{"compound": "InGaZnO4 in a low-density amorphous state at 4.75 g/cm³", "system": "O atom (bonded to 1 In and 3 Zn at 1.98 to 2.12 Å), defect-free, quenched sample 5", "method": "HSE06 on r2SCAN geometries", "remark": "such values missed their lab check; a learned potential made the glass", "nuclear quadrupole coupling constant C_Q of ¹⁷O [MHz]": -3.37}